First-principles data

1. barium nickel oxide (Ba3NiO4) (#167), +1% uniaxial strain along [0001]: PBEsol+DMFT calculated E_gap 3.15 eV